r2SCAN+rVV10 run on Zr3IrRhAuZn3 (P3), Ag substituting for Ir, 1 in 6 (remark: doubtful: it includes the strain energy of another functional's geometry) finished: energy of substitution = 1.7 eV
MS1 run on tetragonal CaMoO4 (110) surface (I4_1/amd), 7.8 Å slab finished: E_vac − E_VBM = 7.8 eV
r2SCAN+SOC run on K2HfNbO6 (Fm-3m), Cs substituting for K, 1 in 8 (remark: doubtful: it includes the strain energy of another functional's geometry) finished: energy of substitution = 1.2 eV
r2SCAN run on SrPdMnGe2 (I-4m2), (100) surface, 4.3 Å film finished: magnetic moment per atom = 0.7 μ_B/atom
LDA run on tetragonal CaLa6Te8 (I4/mmm), neutral La vacancy, vs. pure elements, 30 atoms/cell (remark: doubtful: it includes the strain energy of another functional's geometry) finished: formation energy = 2.7 eV
HSE06 run on orthorhombic W2MoVO8 (010) surface (Cmm2), 6.8 Å slab finished: E_vac − E_VBM = 5.7 eV
HSE06+D3(BJ) run on Mo2VSe5Te (Cm) (remark: doubtful: it includes the strain energy of another functional's geometry) finished: formation energy per atom = -0.7 eV/atom
HSE06 run on rhombohedral Bi, substitutional Rh dopant, sublattice concentration 1/32 (remark: doubtful) finished: density of states within about 0.4 eV of the Fermi energy = 0.201 states/eV per atom